Computed values

Within SOGGA, trigonal Mo<sub>2</sub>Cr (space group P-3m1) is found to have an E<sub>form</sub> of 0.09 eV/atom.

orthorhombic ordered Mg<sub>0.5</sub>Zn<sub>0.5</sub>Te(010) surface (space group Pna2<sub>1</sub>) (13.3 Å slab) was studied in DFT-HSE06, where its calculated direct gap E<sub>g</sub>,dir equals 3.080 eV.

tetragonal RbCaSb(100) surface (space group P4/nmm) (8.0 Å slab) was studied in DFT-HSE06, where its EA equals 2.53 eV.

Within DFT-PBEsol, rhombohedral CdPb<sub>3</sub>Ta<sub>4</sub>O<sub>14</sub> (space group R-3m) is found to have a hole conductivity effective mass (directional harmonic mean) of 1.584 m_0 and a Pb<sub>2</sub>Ta<sub>2</sub>O<sub>7</sub>–Cd<sub>2</sub>Ta<sub>2</sub>O<sub>7</sub> mixing energy (Fd-3m endmembers as reference) of -28.77 meV per atom.

Within vdW-DF-cx, tetragonal Au<sub>4</sub>Cu(100) surface (space group I4/m) (9.6 Å slab) is found to have a density of states within about 0.2 eV of the Fermi energy of 0.283 states/eV per atom.

post-perovskite MgGeO3 (space group Cmcm) was studied in DFT-r2SCAN, where its E<sub>form</sub> equals -2.21 eV/atom. Measurements on MgGeO3 (phase not stated) find a formation enthalpy of -1208.3 kJ/mol, or -2.5046 eV/atom (298 K).

V<sub>Rb</sub><sup>×</sup> in tetragonal Rb<sub>2</sub>TaSCl<sub>5</sub> (space group I4mm) (periodic cell with 36 atoms) was studied in DFT-PBEsol, where its calculated largest spacing between adjacent energy levels near the Fermi level equals 2.134 eV and its calculated highest occupied to lowest unoccupied eigenvalue gap equals 0.000 eV.

Within DFT-PBEsol, tetragonal Rh<sub>2</sub>ZnIn<sub>2</sub> (space group P4/mbm) is found to have a density of states within about 0.4 eV of the Fermi energy of 0.415 states/eV per atom.

Within DFT-PBEsol, rhombohedral Sc<sub>4</sub>PdNi<sub>2</sub>Zn(10-10) surface (space group R-3m) (5.2 Å slab) is found to have a work function φ of 3.42 eV.

Within PET-OMat-S (machine-learned potential), P<sub>C</sub> in tetragonal LaPt<sub>2</sub>B<sub>2</sub>C (space group I4/mmm) (1/5 substitution) is found to have a ΔE<sub>sub</sub> of 0.81 eV.

monoclinic RbInP(010) surface (space group C2/m) (8.3 Å slab) was studied in DFT-PBEsol, where its E<sub>vac</sub> − E<sub>VBM</sub> equals 2.73 eV.

hexagonal Mg<sub>4</sub>IrRhGe<sub>2</sub> (space group P-6m2) was studied in HSE03 (remark: doubtful), where its density of states within about 0.4 eV of the Fermi energy equals 0.224 states/eV per atom.

Sr substituting for Ba (6-fold site) in Ba8AuN2 (space group C2/m) (6.25% Sr) was studied in DFT-PBEsol, where its density of states within about 0.4 eV of the Fermi energy equals 0.913 states/eV per atom.

Within DFT-r2SCAN, orthorhombic Rb<sub>2</sub>PbO<sub>3</sub>(110) surface (space group Pnma) (7.9 Å slab) is found to have a surface energy per unit area of 0.42 J m-2.

hexagonal TiCuAl(11-20) surface (space group P-6m2) (10.5 Å slab) was studied in DFT (LDA), where its work function φ equals 4.58 eV.

Within rev-vdW-DF2, monoclinic Ba<sub>4</sub>Te<sub>3</sub>SeS<sub>4</sub> (space group Cm) is found to have a volume of 32.4 Å³ per atom.